{"formula": "C12H10BrCuN6", "sg": "P-1, #2", "xc": "r²SCAN+rVV10", "elastic constant (C45) [GPa]": -2.5, "elastic constant (C46) [GPa]": -1.1, "elastic constant (C56) [GPa]": 1.1}
{"formula": "β-KSiH3", "sg": "Pnma", "xc": "r2SCAN", "elastic constant (C44) [GPa]": 8.8, "elastic constant (C55) [GPa]": 8.1, "elastic constant (C66) [GPa]": 13.4}
{"formula": "Al2Ge2In", "sg": "P-3m1, #164", "xc": "r2SCAN", "elastic constant (C11) [GPa]": 103, "elastic constant (C12) [GPa]": 60.7, "elastic constant (C13) [GPa]": 28.0, "elastic constant (C33) [GPa]": 74.1, "elastic constant (C44) [GPa]": 19.2, "elastic constant (C14) [GPa]": -1.8}
{"formula": "Au2PdSr6", "sg": "Pnnm, #58", "xc": "r2SCAN", "elastic constant (C11) [GPa]": 32.5, "elastic constant (C12) [GPa]": 13.5, "elastic constant (C13) [GPa]": 15.1, "elastic constant (C22) [GPa]": 37.3, "elastic constant (C23) [GPa]": 15.4, "elastic constant (C33) [GPa]": 37.7}
{"formula": "NpO6Sr2V", "sg": "P21/c, #14", "xc": "r2SCAN", "elastic constant (C11) [GPa]": 235, "elastic constant (C12) [GPa]": 117, "elastic constant (C13) [GPa]": 111, "elastic constant (C22) [GPa]": 226, "elastic constant (C23) [GPa]": 98.4, "elastic constant (C33) [GPa]": 243}
{"formula": "F6GaZn", "sg": "R-3, #148", "xc": "r2SCAN", "elastic constant (C11) [GPa]": 73.2, "elastic constant (C12) [GPa]": -3.9, "elastic constant (C13) [GPa]": 35.4, "elastic constant (C33) [GPa]": 109, "elastic constant (C44) [GPa]": 54.6, "elastic constant (C14) [GPa]": -23.3}
{"formula": "BaC2O4·2H2O", "sg": "P21/c, #14", "xc": "r²SCAN+rVV10", "elastic constant (C44) [GPa]": 17.8, "elastic constant (C55) [GPa]": 16.9, "elastic constant (C66) [GPa]": 15.9, "elastic constant (C15) [GPa]": -6.0, "elastic constant (C25) [GPa]": -7.2, "elastic constant (C35) [GPa]": 3.7}
{"formula": "NiPdTe", "sg": "Pnma, #62", "xc": "r2SCAN", "elastic constant (C11) [GPa]": 199, "elastic constant (C12) [GPa]": 93.4, "elastic constant (C13) [GPa]": 105, "elastic constant (C22) [GPa]": 171, "elastic constant (C23) [GPa]": 102, "elastic constant (C33) [GPa]": 203}
{"formula": "Pd2Si3Y3", "sg": "Cmcm, #63", "xc": "r2SCAN", "elastic constant (C11) [GPa]": 201, "elastic constant (C12) [GPa]": 83.5, "elastic constant (C13) [GPa]": 49.6, "elastic constant (C22) [GPa]": 177, "elastic constant (C23) [GPa]": 64.0, "elastic constant (C33) [GPa]": 163}
{"formula": "ZrNiAl3", "sg": "Pnma", "xc": "r2SCAN", "elastic constant (C11) [GPa]": 223, "elastic constant (C12) [GPa]": 78.7, "elastic constant (C13) [GPa]": 77.4, "elastic constant (C22) [GPa]": 222, "elastic constant (C23) [GPa]": 83.4, "elastic constant (C33) [GPa]": 215}
{"formula": "CaPtSn2", "sg": "Cmcm", "xc": "r2SCAN", "elastic constant (C11) [GPa]": 142, "elastic constant (C12) [GPa]": 42.2, "elastic constant (C13) [GPa]": 82.3, "elastic constant (C22) [GPa]": 94.3, "elastic constant (C23) [GPa]": 45.0, "elastic constant (C33) [GPa]": 101}
{"formula": "C12H12Br4O2", "sg": "C2/c", "xc": "r²SCAN+rVV10", "elastic constant (C44) [GPa]": 1.7, "elastic constant (C55) [GPa]": 2.1, "elastic constant (C66) [GPa]": 10.0, "elastic constant (C15) [GPa]": 2.8, "elastic constant (C25) [GPa]": -1.9, "elastic constant (C35) [GPa]": -0.2}
{"formula": "KSbSeS", "sg": "P-1", "xc": "r²SCAN+rVV10", "elastic constant (C11) [GPa]": 38.9, "elastic constant (C12) [GPa]": 6.8, "elastic constant (C13) [GPa]": 9.9, "elastic constant (C22) [GPa]": 36.8, "elastic constant (C23) [GPa]": 10.0, "elastic constant (C33) [GPa]": 65.5}
{"formula": "B2BaO6Zn2", "sg": "P212121, #19", "xc": "r2SCAN", "elastic constant (C44) [GPa]": 34.6, "elastic constant (C55) [GPa]": 24.9, "elastic constant (C66) [GPa]": 23.2}
{"formula": "Ag2B2FeO6", "sg": "P-1, #2", "xc": "r²SCAN+U", "elastic constant (C44) [GPa]": 28.9, "elastic constant (C55) [GPa]": 29.7, "elastic constant (C66) [GPa]": 69.4, "elastic constant (C14) [GPa]": 4.4, "elastic constant (C15) [GPa]": 30.1, "elastic constant (C16) [GPa]": 14.6}
{"formula": "Sc5SbSe5", "sg": "C2/m", "xc": "r2SCAN", "elastic constant (C46) [GPa]": -0.9}
{"formula": "AgLa2NiZn", "sg": "P21/m, #11", "xc": "r2SCAN", "elastic constant (C46) [GPa]": 3.3}
{"formula": "HfNb6Ti", "sg": "Cmmm, #65", "xc": "r2SCAN", "elastic constant (C11) [GPa]": 203, "elastic constant (C12) [GPa]": 121, "elastic constant (C13) [GPa]": 131, "elastic constant (C22) [GPa]": 192, "elastic constant (C23) [GPa]": 137, "elastic constant (C33) [GPa]": 197}
{"formula": "CrO6Y2Zn", "sg": "P-1, #2", "xc": "r²SCAN+U", "elastic constant (C11) [GPa]": 202, "elastic constant (C12) [GPa]": 145, "elastic constant (C13) [GPa]": 133, "elastic constant (C22) [GPa]": 234, "elastic constant (C23) [GPa]": 133, "elastic constant (C33) [GPa]": 314}
{"formula": "Ti3MnCo4", "sg": "R-3m", "xc": "r2SCAN", "elastic constant (C11) [GPa]": 301, "elastic constant (C12) [GPa]": 98.9, "elastic constant (C13) [GPa]": 93.6, "elastic constant (C33) [GPa]": 305, "elastic constant (C44) [GPa]": 92.4, "elastic constant (C14) [GPa]": -9.4}
{"formula": "Ag4InLa", "sg": "F-43m, #216", "xc": "r2SCAN", "elastic constant (C11) [GPa]": 117, "elastic constant (C12) [GPa]": 65.8, "elastic constant (C44) [GPa]": 40.7}
{"formula": "Au2Ni4Sn7", "sg": "C2/m, #12", "xc": "r2SCAN", "elastic constant (C46) [GPa]": 0.7}
{"formula": "IrLaSi3", "sg": "I4mm, #107", "xc": "r2SCAN", "elastic constant (C11) [GPa]": 226, "elastic constant (C12) [GPa]": 69.2, "elastic constant (C13) [GPa]": 85.1, "elastic constant (C33) [GPa]": 236, "elastic constant (C44) [GPa]": 73.3, "elastic constant (C66) [GPa]": 66.0}
{"formula": "Ga8In2Zn", "sg": "P4/mmm, #123", "xc": "r2SCAN", "elastic constant (C11) [GPa]": 77.4, "elastic constant (C12) [GPa]": 42.6, "elastic constant (C13) [GPa]": 42.4, "elastic constant (C33) [GPa]": 48.4, "elastic constant (C44) [GPa]": 7.3, "elastic constant (C66) [GPa]": 8.8}
{"formula": "CuSe3Ta", "sg": "Pnma, #62", "xc": "r2SCAN", "elastic constant (C11) [GPa]": 65.3, "elastic constant (C12) [GPa]": 29.2, "elastic constant (C13) [GPa]": 32.0, "elastic constant (C22) [GPa]": 128, "elastic constant (C23) [GPa]": 18.3, "elastic constant (C33) [GPa]": 60.1}
{"formula": "Au5Ca4Si2", "sg": "P2/m, #10", "xc": "r2SCAN", "elastic constant (C44) [GPa]": 37.1, "elastic constant (C55) [GPa]": 20.3, "elastic constant (C66) [GPa]": 30.0, "elastic constant (C15) [GPa]": 27.4, "elastic constant (C25) [GPa]": -0.5, "elastic constant (C35) [GPa]": 2.1}
{"formula": "AuLaSb", "sg": "P63/mmc, #194", "xc": "r²SCAN+rVV10", "elastic constant (C11) [GPa]": 135, "elastic constant (C12) [GPa]": 68.2, "elastic constant (C13) [GPa]": 46.4, "elastic constant (C33) [GPa]": 95.7, "elastic constant (C44) [GPa]": 48.4}
{"formula": "Ge2NiPd", "sg": "Pmc21, #26", "xc": "r2SCAN", "elastic constant (C11) [GPa]": 172, "elastic constant (C12) [GPa]": 117, "elastic constant (C13) [GPa]": 131, "elastic constant (C22) [GPa]": 197, "elastic constant (C23) [GPa]": 104, "elastic constant (C33) [GPa]": 218}
{"formula": "CaYPtSi3", "sg": "Imm2", "xc": "r2SCAN", "elastic constant (C11) [GPa]": 107, "elastic constant (C12) [GPa]": 79.9, "elastic constant (C13) [GPa]": 70.0, "elastic constant (C22) [GPa]": 139, "elastic constant (C23) [GPa]": 76.5, "elastic constant (C33) [GPa]": 228}
{"formula": "Cs2MgSe2", "sg": "Ibam", "xc": "r²SCAN+rVV10", "elastic constant (C44) [GPa]": 0.6, "elastic constant (C55) [GPa]": 10.1, "elastic constant (C66) [GPa]": 3.2}
{"formula": "GaSiSr", "sg": "P63/mmc, #194", "xc": "r2SCAN", "elastic constant (C11) [GPa]": 145, "elastic constant (C12) [GPa]": 41.2, "elastic constant (C13) [GPa]": 22.9, "elastic constant (C33) [GPa]": 80.3, "elastic constant (C44) [GPa]": 42.2}
{"formula": "La10Sb3Si3", "sg": "P-62m, #189", "xc": "r2SCAN", "elastic constant (C11) [GPa]": 100, "elastic constant (C12) [GPa]": 41.4, "elastic constant (C13) [GPa]": 29.2, "elastic constant (C33) [GPa]": 78.4, "elastic constant (C44) [GPa]": 27.2}